At the HISS level, antisite gallium on the phosphorus sublattice in zinc-blende GaP (net spin 2 μB at charge 0 and 1 μB at charge -1) (remark: the spin is unsure) shows a mass-weighted displacement ΔQ between charge states 0 and -1 of 2.29 amu^½ Å and a maximum atomic displacement between charge states 0 and -1 of 0.12 angstrom.
According to HISS, Ca on Hf's site next to interstitial H in monoclinic HfO2 [P21/c] (net spin 1 μB at charge 0 and 0 μB at charge -1) (remark: one charge is never the lowest (negative U)) has a mass-weighted displacement ΔQ between charge states 0 and -1 of 3.74 amu^½ Å and a maximum atomic displacement between charge states 0 and -1 of 0.24 angstrom.